Calculated properties

When Ce2O3 (Ia-3) is calculated with r2SCAN+U, the average QTAIM charge of Ce is 2.09 e and the average QTAIM charge of O is -1.39 e.

When Th5Np3S8 (R-3m) is calculated with DFT (r2SCAN), the formation energy per atom is -2.05 eV per atom.

We ran DFT (r2SCAN) on rhombohedral Sr2Mg3In (R-3m) and found that its V_zz(Sr) is -1.74 ×10²¹ V/m², its η_Q(Sr) is 0.00, its absolute value of eQV_zz/h at the strontium nucleus is 12.8 MHz, its highest NQR transition frequency for Sr is 2.14 MHz, its V_zz(Mg) is -0.28 ×10²¹ V/m² and its η_Q(Mg) is 0.48.

We ran DFT (r2SCAN) on tetragonal Sr2PdAg3Sn4 (P-4m2) and found that its average QTAIM charge of Sr is 1.43 e, its average QTAIM charge of Pd is -0.78 e, its average QTAIM charge of Ag is -0.58 e and its average QTAIM charge of Sn is -0.09 e.